DFT results

indium zinc oxide (amorphous, 1 In per 3 Zn), O atom (bonded to 1 In and 3 Zn; 3.07 Å from the defect) at an O vacancy holding one H (charge -1; as H on metal; the missing O was bonded to 1 In and 3 Zn; nearest metals Zn at 1.9 Å, Zn at 2.1 Å, Zn at 2.1 Å, In at 2.2 Å and Zn at 3.1 Å); r²SCAN (remark: such values missed their lab check; a learned potential made the glass; it may ionize in a larger cell; metals trap two of the electrons, and in HSE06 such forms are almost never as stable as charge +1); oxygen-17 quadrupolar coupling C_Q 3.99 MHz; η_Q 0.28
FeCo (space group Pm-3m, #221), in tension along [110], other stresses relaxed; GGA-PBEsol; total magnetic moment of the 2-atom cell at a tensile strain of 0% 4.46 Bohr magnetons; total magnetic moment of the 2-atom cell at a tensile strain of 1% 4.47 Bohr magnetons; total magnetic moment of the 2-atom cell at a tensile strain of 2.5% 4.47 Bohr magnetons; total magnetic moment of the 2-atom cell at a tensile strain of 5% 4.47 Bohr magnetons; total magnetic moment of the 2-atom cell at a tensile strain of 7.5% 4.46 Bohr magnetons; total magnetic moment of the 2-atom cell at a tensile strain of 10% 4.46 Bohr magnetons
tetragonal rutile SnO2, Cr on the Sn site (Cr_Sn), charge 0, spin 1, about D2h symmetry, nucleus: O with 3 Sn at 2.05 to 2.07 Å, 3.8 Å from the atom with the most spin, mean of 4 alike; HSE; smallest-magnitude principal value of the ¹⁷O hyperfine tensor -1.55 MHz; ¹⁷O HFC principal value A_ii (second largest in magnitude) -2.05 MHz; principal component of A(¹⁷O) with the largest absolute value -2.83 MHz; core contribution to the ¹⁷O Fermi contact term 0.22 MHz
hexagonal La2O3 (space group P-3m1), Al on La's site next to Ge on La's site, charge 0, spin 1/2, about C1 symmetry, nucleus: Al with 4 O at 1.77 to 1.86 Å, part of the defect, 3.21 Å from the atom with the most spin; r²SCAN on HSE06 geometries (remark: this charge is never the stable one; the isotropic part lacks core polarization); a_iso(²⁷Al) 8.62 MHz; ²⁷Al anisotropic hyperfine constant b (A∥ = a + 2b) 1.51 MHz
the reaction Ti(N(CH3)2)3(Cp)* → Ti(cyclo[CCHCHCHCH])(N(CH3)2)3* + H* on Si-terminated C54-TiSi2(111) precovered with 8.8 Si per nm², 1.82 nm² cell; optB88-vdW//rev-vdW-DF2 (remark: the same calculation in rev-vdW-DF2 missed its lab check on clean surfaces' barriers; the search may have missed a lower arrangement of the layer; the barrier may be too low, as DFT didn't follow the whole path); E_TS − E_IS, with the adsorbed reactant as initial state 1.18 eV; E_TS − E(gas-phase reactant) -0.41 eV
the reaction H2* + F* → HF* + H* on Ir(211) precovered with 14.6 F per nm², 1.09 nm² cell; harmonic transition-state theory on r²SCAN+rVV10//rev-vdW-DF2 (remark: the same calculation in rev-vdW-DF2 missed its lab check on clean surfaces' barriers; an adsorbed state may be short-lived; the layer rearranges into a lower form than its reference; the layer has a lower arrangement that the search missed; the layer rearranges into a higher form than its reference, and a lower one may exist); common logarithm of the rate constant of the back reaction in s⁻¹ per site, at 300 °C and unit coverages 1.0
a free-standing (101) film of 8 cation layers cut from polar orthorhombic (Pca21) ZrO2, polar axis c, 1×2 cell, with 3 × (F⁻ added on the positive face and O replaced by F on the negative face) per 74 Å² cell; r²SCAN+rVV10 (remark: not checked against measurements); percent change in the distance between cation planes 1 and 2 with respect to the bulk (counting from the positively polarized surface) -9.9 %; percent change in the distance between cation planes 2 and 3 with respect to the bulk (counting from the positively polarized surface) 2.8 %; percent change in the distance between cation planes 4 and 5 with respect to the bulk (counting from the positively polarized surface) 1.2 %; percent change in the distance between cation planes 5 and 6 with respect to the bulk (counting from the positively polarized surface) -3.1 %; percent change in the distance between cation planes 6 and 7 with respect to the bulk (counting from the positively polarized surface) 3.8 %
Si2H6* → 2 SiH3* step on the Si-terminated Mo3Si(110) surface at a precoverage of 3.7 N(CH3)2 per nm², 1.35 nm² cell; RPBE//rev-vdW-DF2 (remark: the layer rearranges into a higher form than its reference, and a lower one may exist; an adsorbate has partly split; an adsorbed state may be short-lived; the search may have missed a lower arrangement of the layer; the top lies below the separated reactants or products); E_TS − E_IS, with the adsorbed reactant as initial state 0.33 eV
AlGa7As8 (space group F-43m, #216), Ba on the Ga site (Ba_Ga), an ordered alloy, on the 24g site with 4 As neighbours at a mean 2.46 Å; DD-RSH-CAM (remark: this method missed its lab check on levels); zero-phonon line for electron capture in charge state 0 0.95 eV; Franck–Condon shift for electron capture at charge 0 0.33 eV; average vibrational quantum for electron capture by a centre of charge 0 16 meV; lower bound to the Huang-Rhys S factor for electron capture at a centre in charge state 0 20.8; classical activation energy for non-radiative electron capture by a centre of charge 0 0.29 eV; vertical emission energy for radiative electron capture by the 0 state 0.62 eV
β-ZrF4(-111), reaction ZrI2* + F* + HI(g) → ZrI3* + HF(g) at a top Zr atom (originally bonded to 6 F), 1.80 nm² cell; RPBE//r²SCAN+rVV10 (remark: not checked against measurements); reaction energy of the ligand's uptake 0.81 eV
bare In0.5Ga0.5As(110) following chlorine adsorption, 4.1 × 10¹⁴ cm⁻² Cl added, 1.46 nm² cell; r²SCAN+rVV10 (remark: a rebuilt layer, which a real surface needn't reach; the alloy is an ordered stand-in; this method missed its lab check on level shifts); E_HOMO of the slab's top half (vs. vacuum level) -6.40 eV; LUMO energy of the top half of the slab with respect to the vacuum level -5.17 eV
polar orthorhombic (Pca21) ZrO2 with Ge on 6.25% of the cation sites and Ti on 6.25% of the cation sites, stress-free, one quasi-random Zr28Ge2Ti2O64 cell; HSE (remark: the polar phase is strongly distorted; linear only in small fields); orientationally averaged static dielectric constant, clamped cell 31.2; static dielectric tensor component ε_11 at fixed strain, with 1 along the long axis a 20.4; strain-clamped static dielectric constant ε_bb 32.9; low-frequency dielectric constant along [001], the polar axis, at constant strain 40.3
GaN, Mn–N complex (Mn_Ga–N_i), charge +1, spin 2, about Cs symmetry, nucleus: Mn with 5 N at 1.83 to 2.03 Å, part of the defect and with the most spin; PBEsol on HSE06 geometries (remark: a state with opposed spins is lower; not HSE06's ground state); local spin population from Voronoi analysis 2.817 electrons
amorphous InGaZnO4 generated with a cooling rate of 3 K/ps, O atom (bonded to 1 In, 1 Ga and 1 Zn; 2.50 Å from the defect) at an O vacancy (charge +2; the missing O was bonded to 1 In, 1 Ga and 1 Zn; nearest metals In at 2.1 Å, Ga at 2.4 Å, Zn at 2.7 Å, Ga at 3.6 Å and Ga at 3.7 Å); r²SCAN (remark: not checked against measurements; a learned potential made the glass; includes a lasting rearrangement of the glass; without the cell's charged background, about 0.2 eV higher per unit of positive charge; with the core hole its sign may differ); initial-state O 1s core-level shift (CLS) from the mean O binding energy in the defect-free film 0.32 eV; initial-state ΔBE(O 1s) vs. the same atom without the defect 0.41 eV
surface reaction NH3(ads) + F(ads) → NH2(ads) + HF(ads) on Mo(321) bearing 10.8 preadsorbed F per nm², 1.11 nm² cell; r²SCAN+rVV10//rev-vdW-DF2 (remark: the same calculation in rev-vdW-DF2 missed its lab check on clean surfaces' barriers; a lower minimum lies just before the saddle); activation energy relative to the separately adsorbed reactants 0.96 eV
Ru-site Sn at the [1-10] symmetric tilt Σ3 (111) grain boundary in CsCl-type RuAl, one solute atom per 0.62 nm²; r²SCAN (remark: not checked against measurements); min E_seg vs. substitutional solute in bulk RuAl (E_seg < 0: segregation favored) -0.03 eV